Calculated properties

DFT-r2SCAN predicts that Mg4Zr13O30 [P-1] has a total magnetic moment per atom of 0.00 μB/atom.
r2SCAN+rVV10 predicts that YScTe6 [Amm2] has a total magnetic moment per atom of 0.00 μB/atom.
DFT-HSE06 gives α-Al2O3 [R-3c] a total magnetic moment per atom of 0.00 μB/atom.
r2SCAN+U gives Be3Fe2Si6O18 [P6/mcc] a total magnetic moment per atom of 0.00 μB/atom.